DFT results

Pd14ZnAs [Amm2]
functional: optB88-vdW
electronic density of states near the Fermi level (within about 0.4 eV): 1.105 states/eV per atom

Zr8C5N3 [R-3m], P substituting for C (site 1 of 3), 20% P
functional: LDA+SOC
electronic density of states near the Fermi level (within about 0.4 eV): 0.280 states/eV per atom